{"compound": "amorphous MoO₃ surface (4.1 OH nm⁻²) representing the native oxide on Mo relative to the amorphous SiO₂ surface (4.1 OH nm⁻²)", "system": "initial uptake of MoCl5 with no inhibitor, precursor partial pressure 10 Pa", "method": "transition-state theory on HSE06-D3(BJ)//r2SCAN+rVV10 (no better than guessing on published processes)", "remark": "r2SCAN+rVV10 missed its lab check on sticking probabilities; first steps on ideal surfaces, not a film's selectivity; one patch of a glass that a learned potential made; the limits are for a further step that takes 1 s or no time; the slab has a lower form; this approach missed its lab check on selectivity; uptake on SiO2 may be too low; uptake on oxidised Mo is rough", "lower limit of log10 of the uptake rate on oxidized Mo over that on SiO₂ at 250 °C": -4.1, "lower limit of log10 of the uptake rate on oxidized Mo over that on SiO₂ at 400 °C": -3.3, "lower limit of log10 of the uptake rate on oxidized Mo over that on SiO₂ at 550 °C": -2.7, "upper bound of the log10 uptake-rate ratio of oxidised Mo to SiO₂ at 250 °C": -1.7, "upper bound of the log10 uptake-rate ratio of oxidised Mo to SiO₂ at 400 °C": -1.5, "upper bound of the log10 uptake-rate ratio of oxidised Mo to SiO₂ at 550 °C": -1.2}